{"formula": "TiO2", "sg": "P63/mmc", "case": "at 4 GPa", "xc": "LAK", "calculated Eg [eV]": 4.06, "experiment": "TiO2 (anatase, I41/amd) at ambient pressure: band gap = 3.2 eV (bulk value)"}
{"formula": "InLa2Pt4Si3", "sg": "P-4m2, #115", "xc": "DFT-PBEsol", "calculated Eg [eV]": 0.00}
{"formula": "C3P2Ta5", "sg": "R-3m, #166", "xc": "hybrid DFT (HSE06)", "calculated Eg [eV]": 0.00}
{"formula": "C6Cl2N2S4", "sg": "P2_1/c, #14", "case": "biaxially strained by +2.4% in the (001) plane", "xc": "HLE16", "calculated Eg [eV]": 1.17}